TlScZr2S6 (P63/mcm)
functional: HSE06 hybrid DFT
theoretical smallest direct gap: 2.56 eV

sodium ruthenium iridium oxide NaRuIrO6 (P312)
functional: HSE06 hybrid DFT
theoretical smallest direct gap: 1.61 eV
crystallographic density D_x: 5.82 g/cm^3

Sb2(HPO3)3 (P-1)
functional: HSE06 hybrid DFT
theoretical smallest direct gap: 5.22 eV

copper(II) dichromate (C2)
functional: r2SCAN+U
theoretical smallest direct gap: 0.89 eV

potassium silver selenide KAgSe (P63/mmc)
functional: HSEsol
theoretical smallest direct gap: 0.98 eV
crystallographic density D_x: 4.69 g/cm^3
formation energy with respect to competing phases: -26 meV per atom
measured: KAgSe (PbFCl type, P4/nmm): density = 4.84 g/cm³ (X-ray density, X-ray diffraction)

AgScP2Se6 (P-31c)
functional: HSE06 hybrid DFT
theoretical smallest direct gap: 2.57 eV

LiCa4B3N6 (Im-3m)
functional: HSE06 hybrid DFT
theoretical smallest direct gap: 4.19 eV

PtGeS (R3)
functional: HSE06 hybrid DFT
theoretical smallest direct gap: 2.03 eV

BaSeO3 (P21/m)
functional: HSE06 hybrid DFT
theoretical smallest direct gap: 5.28 eV

rubidium silver gold chloride Rb2AgAuCl6 (I4/mmm)
functional: HSEsol
theoretical smallest direct gap: 1.43 eV
crystallographic density D_x: 4.09 g/cm^3
formation energy with respect to competing phases: 8 meV per atom

high-temperature cubic potassium chlorate(VII)
functional: r2SCAN meta-GGA
theoretical smallest direct gap: 6.04 eV
measured: KClO4 (Pnma): band gap = 6.0 eV (approximate value)

P2O2F4 (P1)
functional: HSE06 hybrid DFT
theoretical smallest direct gap: 7.18 eV